Simulation summary

compound, symmetry, theory, calculated bandgap energy [eV]
Na2CdGe2Se6, Cc, r²SCAN+rVV10, 1.91
cubic cadmium peroxide, -, DFT-HSE06, 3.06
Cu2CdGeTe2S2, C2, DFT-HSE06, 1.09
SrCa3La2Sb2O12, P1, DFT-HSE06, 5.77